DFT results

Al(C2H5)3* → Al(C2H5)2* + C2H5* on Cp-precovered (2.5 nm⁻²) Al/Sc-terminated Al3Sc(111), lateral cell area: 2.03 nm² | r2SCAN+rVV10//rev-vdW-DF2 (remark: the same calculation in rev-vdW-DF2 missed its lab check on clean surfaces' barriers; the surface itself rearranges) | forward barrier Ea,fwd, referenced to the adsorbed reactant: 0.32 eV